According to a mean-field microkinetic model on rev-vdW-DF2 (worse than guessing on published processes), thermal ALD of Ir on Ir(111) from Ir(C2H4)2Cp, then chd (doses: 10 Pa for 2 s then 100 Pa for 10 s, with 5 s purges, chd: 1,3-cyclohexadiene) (remark: this model missed its lab check; the model has no sink for the precursor's carbon, so any that stays limits growth; no growth of Ir; that may be false, as this functional puts deposition too far uphill) has a net per-cycle Ir growth at 100 °C of 0.00 atoms/nm².